Simulation summary

Compound, Space group, System, Functional, Remark, Result
gaseous AsH(iPr), -, name: hydrido(isopropyl)arsenic, ωB97M-V//ωB97X-D3(BJ), -, cation relaxation energy (E_rearranged − E_neutral geometry) -0.58 eV; energy change of the anion on relaxation from the neutral geometry -0.05 eV
Si3Ge (P-4m2) containing 1.5×10²¹ In atoms/cm³ in place of 12.5% of the Ge atoms, -, "ordered alloy, periodic array of neutral dopants, at the undoped r2SCAN lattice, no spin-orbit coupling", HSE06 on r2SCAN geometries, not checked against measurements, "unfolded spectral weight at the Fermi wave vector k_F 67 %; site-projected band weight on In (Fermi surface) 12 %; projected weight of the undoped band on the atom to be replaced, at the Fermi surface 4.2 %"
[1-10] asymmetric tilt boundary Σ3(11 11 -4)/(1 1 16) in BCC Mo, -, -, DFT (r2SCAN), -, minimum Mo–Mo separation 2.46 Å
"TiO2 (anatase, 8 f.u. cell, 1 Si in place of Ti)", -, "(101) film at 0% biaxial strain, space group P-42m, the ideal anatase cell's axes", r2SCAN+rVV10, this method missed its lab check; r2SCAN+rVV10 missed a lab check of how strain shifts anatase's soft mode, wavenumber of the soft transverse optical phonon polarised along a 273 cm⁻¹; polar soft-mode frequency ω_SM along b 273 cm⁻¹; soft-mode frequency along the c axis 240 cm⁻¹; relative contribution of the soft mode to the lattice dielectric constant along a 0.32; relative contribution of the soft mode to the lattice dielectric constant along b 0.33; soft-mode fraction of the ionic dielectric constant along c 0.11
hexagonal CdSe (cadmium selenide), P63mc, "T2 (I3) stacking fault on (0001), repeated every 57 Å", DFT (r2SCAN), not checked against measurements, calculated band-gap shrinkage 0.014 eV; valence band edge shift with respect to the perfect crystal 0.003 eV; E_CBM − E_CBM(perfect crystal) -0.011 eV
Ti(0001) with 0.8 F/nm² on the terrace, -, "etch step *TiF2 + *F → TiF3(g) (the Ti is an adatom, and takes F from the terrace), 1.19 nm² cell", rev-vdW-DF2//r2SCAN+rVV10, not checked against measurements; its electronic state is in doubt; r2SCAN+rVV10's magnetism here may be an artefact, "reaction energy to the adsorbed products, before desorption 0.55 eV"
(101) face of α-cristobalite (SiO2) bearing 4.9 silicon–hydrogen bonds per square nanometer, -, "reaction Si-H* + HfCl4 → Si-Cl* + HfHCl3, 1.63 nm² cell", r2SCAN+rVV10, not checked against measurements, reaction energy from the separated reactants to the adsorbed products 0.54 eV; reaction energy from the separated reactants to the separated products 1.07 eV; by-product desorption energy 0.53 eV
amorphous hydrogenated silicon carbonitride (a-SiCN:H) containing 39 at.% hydrogen (Si36N22C28H54 model), -, "reaction Si-H + NH3 → Si-NH2 + H2 of one molecule with one Si-H bond, at one 1.47 Å bond picked as typical, with the attacked Si bonded to 1 H and 3 N, and the leaving H to 1 Si, in the product", r2SCAN+rVV10, the glass is a bond-switching model, distance between the attacked Si and the N of the molecule 1.71 Å
gaseous Ta(NtBu)(NEt2)2, -, name: (tert-butylimido)bis(diethylamido)tantalum, PBE0-D3(BJ)//ωB97X-D3(BJ), not checked against measurements, vertical ionization energy 6.13 eV; adiabatic IP (cation undergoes rearrangement) 5.50 eV; vertical electron affinity 0.26 eV; EA_adiab 0.39 eV; vertical detachment energy (VDE) of the anion 0.42 eV
short-circuited Al(111)/wurtzite Al0.67Sc0.33N(0001)/Al(111) capacitor, -, "8 cation planes thick, ordered alloy with zigzag chains of the rarer cation, fcc Al strained to fit the film, abrupt single-domain model, with 1/3 F added for each outermost cation at its top interface, polarized toward the top interface", PBEsol with a finer k-mesh on r2SCAN+rVV10 geometries, not checked against measurements; an electrode reconstructed; an electrode reconstructed in the reference capacitor; includes any change in the interface's reconstruction, "energy change from the stoichiometric interface (relative to F2 at 0 K, uncorrected) -3.96 eV per F added"
gaseous Si(NMe2)(OMe)2, -, name: (dimethylamido)dimethoxosilicon, ωB97M-V//ωB97X-D3(BJ), -, r.m.s. radius of the orbital that loses an electron on vertical ionisation 1.8 Å
gaseous n-C4H10, -, name: butane, ωB97M-V without VV10//ωB97X-D3(BJ), -, total dipole moment 0.00 D; mean static electronic polarizability volume α′ 8.03 Å³
Hf0.5Zr0.5O2 with the monoclinic P21/c structure and 12.5% cationic substitution by Ce, -, "clamped to the polar phase's (001) plane at +2% biaxial strain, in its own lowest orientation, one quasi-random Hf14Zr14Ce4O64 cell", r2SCAN+rVV10, -, CN_eff(Ce) 6.6; average bond length of Ce 2.255 Å; CN_eff(Hf) 6.6; average bond length of Hf 2.131 Å; CN_eff(Zr) 6.7; average bond length of Zr 2.144 Å
amorphous TiO2 surface bearing 4.1 OH groups per nm², -, "reaction O-H* + Ru(EtCp)2 → O-Ru(EtCp)* + EtCpH (Ru(EtCp)2 = bis(ethylcyclopentadienyl)ruthenium) at a full inhibitor layer of pyridine (bound by pyridine + H* → C5H6N*; 1.4 per nm²), less one molecule per cell,, 1.46 nm² cell, gas at 10 Pa", transition-state theory on HSE06-D3(BJ)//r2SCAN+rVV10, not checked against measurements; one patch of a glass that a learned potential made; with estimated vibrations, Arrhenius activation energy referenced to the adsorbed state at 250 °C 1.91 eV; log10 of the rate constant from the adsorbed state in s⁻¹ at 250 °C -5.4; common logarithm of the rate coefficient for the reverse process (per second) at 250 °C 8.0; Arrhenius activation energy for desorption of the gaseous product at 250 °C 0.84 eV; base-10 logarithm of the product desorption rate constant in s⁻¹ at 250 °C 10.2; log10 of the reaction probability at 250 °C -13.8
wurtzite GaN co-doped with Mg (16.7% of cation sites) and Si (16.7% of cation sites), -, "(0001) film at -2% biaxial strain, one quasi-random Ga32Mg8Si8N48 cell", DFT (LDA), not checked against measurements, longitudinal sound velocity v_33^D 8.70 km/s
gas-phase ion-pair formation e⁻ + EtCOMe → CH3C(O)CH2⁺ (rearranged) + CH3⁻ + e⁻, -, parent molecule: 2-butanone, CCSD(T)//ωB97X-D3(BJ), not checked against measurements, 0 K thermochemical threshold energy 10.26 eV
amorphous In-Ga-Zn oxide (In:Ga:Zn = 5:1:6), -, "O atom (bonded to 3 In and 1 Ga; 3.51 Å from the defect) at an O vacancy holding one H (charge +1; as H on metal; the missing O was bonded to 1 In, 1 Ga and 2 Zn; nearest metals Ga at 1.8 Å, Zn at 2.0 Å, In at 2.1 Å, Zn at 2.7 Å and Zn at 3.0 Å)", HSE06 on r2SCAN geometries, such values missed their lab check; a learned potential made the glass, ¹⁷O quadrupole coupling C_Q (eQV_zz/h) -2.02 MHz
bare C54-TiSi2(001), -, "surface Ti atom (bonded to 8 Si, and to C of the adsorbate; 0.1 Å above the adsorbate-free surface's top heavy atom) beside intact adsorbed MgCp2, coverage 0.64 per nm²", RPBE ΔSCF on r2SCAN+rVV10 geometries, "its lab check passed, but had no case like this; the thin slab distorts; the surface is metastable, as it has a lower form; partly dissociated, with a bond stretched by over 18%; its calibration, in a metal, may not carry over", Ti 2p3/2 XPS peak position on a Fermi-referenced binding-energy scale calibrated with one measured line 454.05 eV
bare TiN(100), -, "reaction SiH2I2 → SiH2I* + I* at a full inhibitor layer of butanethiol (bound by BuSH → C4H9S* + ½ H2; 5.6 per nm²), less one molecule per cell,, 1.78 nm² cell, gas at 10 Pa", transition-state theory on optB88-vdW//r2SCAN+rVV10, "not checked against measurements; from a constrained structure, not a true saddle; the reference layer relaxed to a lower form; the top may be a constrained point on the way into the layer; with estimated vibrations", "Arrhenius activation energy referenced to the adsorbed state at 400 °C 0.50 eV; log10 of the rate constant from the adsorbed state in s⁻¹ at 400 °C 8.5; common logarithm of the rate coefficient for the reverse process (per second) at 400 °C 7.8; log10 of the gross forward rate per site in s⁻¹ at 400 °C, not corrected for the reverse reaction -1.3"
amorphous oxide with a metal composition of In:Ga:Zn = 2:3:1, -, "O atom (bonded to 4 In at 2.10 to 2.31 Å), defect-free, quenched sample 2", LAK on r2SCAN geometries, "such values missed their lab check; a learned potential made the glass; the sign means little, as η is near 1", ¹⁷O quadrupole coupling C_Q (eQV_zz/h) -2.22 MHz
[MoO2(OH)(H2O)3]+ in aqueous media, -, "distorted octahedral, singlet", ωB97M-V/SMD//B3LYP-D4 with no outer waters, -, HOMO energy level (E_HOMO) -11.496 eV; LUMO eigenvalue (state may have diffuse character) -0.545 eV; ΔE_solv (continuum model) -426.1 kJ mol⁻¹; dipole moment (origin at the center of mass) 16.25 D
"Cl-covered monoclinic HfO2(-111), 9.2 Cl atoms/nm²", -, "reaction Hf(NMe2)3* + Cl* + HNMe2(g) → Hf(NMe2)4* + HCl(g) at a top Hf atom (originally bonded to 4 O and 3 Cl), 1.31 nm² cell", RPBE//r2SCAN+rVV10, not checked against measurements; a state may be metastable; includes the strain of a crowded layer; may include a rearrangement of the surface, ligand-uptake reaction energy 1.81 eV
zinc-blende InP, F-43m, "Na on In's site, in its lowest form at each charge", hybrid DFT (HSE06), -, "min eig(P_ij), elastic dipole tensor, q = -1, E_F − E_VBM = 0 (positive for expansion) 1.4 eV; intermediate principal value of the elastic dipole tensor (positive = expansive) for charge state -1, Fermi level at the VBM 4.4 eV; P_1 in the -1 charge state for E_F = E_v (elastic dipole principal values ordered P_1 ≥ P_2 ≥ P_3, positive for dilatation of the crystal) 4.4 eV"
hydrated C2H2N3⁻ ion in solution, -, "singlet; ligand, in any protonation state: 1,2,4-triazole", B3LYP-D4/C-PCM with no outer waters, -, zero-point vibrational energy (ZPVE) 122.0 kJ mol⁻¹
rutile GeO2, P42/mnm, "point defect Cu_{Ge}, charge -1, spin 1, about D2h symmetry, nucleus: Cu with 6 O at 1.94 to 1.96 Å, part of the defect and with the most spin", PBEsol on HSE06 geometries, not checked against measurements, C_Q(⁶³Cu) -7.66 MHz
one Cr atom on free-standing monolayer 1T-TiS2 with one S vacancy in the upper face, -, -, rev-vdW-DF2 on r2SCAN+rVV10 geometries, the same calculation in r2SCAN+rVV10 missed its lab check; a site away from the opening is lower, "depth of the deepest binding site below the free-atom energy (positive if bound) 3.13 eV; ΔE at the most stable site, relative to an adatom on the defect-free sheet 0.34 eV"
a free-standing (101) film of 6 cation layers cut from rutile (P42/mnm) SnO2, -, with 1 NH3 taken up on each face per 27 Å² cell, r2SCAN+rVV10, not checked against measurements, ⟨M–NH3⟩ bond length for surface NH3 on 1 metal center 2.19 Å; average net charge from Bader analysis of surface NH3 coordinated to 1 metal center 0.13 e; average bond length d_avg of surface O coordinated to 2 metal atoms 2.01 Å; mean QTAIM charge of surface O with 2 nearest-neighbour cations -1.26 e; average bond length d_avg of surface O coordinated to 3 metal atoms 2.11 Å; mean QTAIM charge of surface O with 3 nearest-neighbour cations -1.29 e
gaseous SiH(OEt)3⁺, -, "doublet, cation of: triethoxysilane", ωB97X-D3(BJ), -, Si–H distance (center to ligand) 1.465 Å; shortest center-to-ligand Si-O distance 1.596 Å; longest Si(center)–O(ligand) distance 1.787 Å; θ_min(H–Si–O) 102 deg; largest ∠H–Si–O 119 deg; smallest ∠(O–Si–O) 100 deg
"Si(100)-(2×1), with one H on each dimer atom", -, "inhibitor layer of acetylacetone (enol) (bound by Hacac + H* → C5H7O2* + H2), 1.18 nm² cell", optB88-vdW//r2SCAN+rVV10, r2SCAN+rVV10 missed its lab check on layers' densities and losses; this layer may not form, reaction energy per molecule for raising the grafting density from 0 to 0.8 nm⁻² -0.58 eV; reaction energy per molecule for raising the grafting density from 0.8 to 1.7 nm⁻² -0.61 eV; reaction energy per molecule for raising the grafting density from 1.7 to 2.5 nm⁻² -0.57 eV; reaction energy per molecule for raising the grafting density from 2.5 to 3.4 nm⁻² -0.44 eV; reaction energy per molecule for raising the grafting density from 3.4 to 4.2 nm⁻² 0.45 eV
gaseous Mn(iPr-amd), -, "name: (N,N'-diisopropylacetamidinato)manganese", B2GP-PLYP-D3(BJ)//ωB97X-D3(BJ), "the quintet is spin-contaminated, so the true gap may differ much", electronic energy of the S = 2 state relative to the S = 3 state 0.54 eV
amorphous InGaZnO4 bearing 6.9 OH groups per square nanometer, -, "surface Ga atom (bonded to 4 O, and to O of the adsorbate; 2.3 Å below the adsorbate-free surface's top heavy atom) beside intact adsorbed iPrOH, coverage 0.86 per nm²", HSE06 ΔSCF on r2SCAN+rVV10 geometries, "its lab check passed, but had no case like this; one small patch, and a learned potential made the glass; the surface is metastable, as it has a lower form", E_B(Ga 2p3/2) − E_B(substrate Ga 2p3/2) 0.57 eV
hexagonal intermetallic BaCuBi, P63/mmc, r2SCAN structure, LAK + Boltzmann transport with a constant mean free path, "not checked against measurements; without dispersion, so weakly bound layers or chains may lie too far apart; its Fermi surface is small, so slight doping could change this greatly; it has a gap, or nearly one, in some functional, so may be no metal", "transverse ordinary magnetoresistance Δρ/ρ_0 (three-axis mean, B × mean free path = 100 T·nm) 7.4 %; transverse ordinary magnetoresistance Δρ/ρ_0 (three-axis mean, B × mean free path = 1000 T·nm) 360 %; orbital Δρ/ρ (B ∥ I, three-axis average, Bℓ = 100 T nm) 0.14 %; orbital Δρ/ρ (B ∥ I, three-axis average, Bℓ = 1000 T nm) 1.3 %"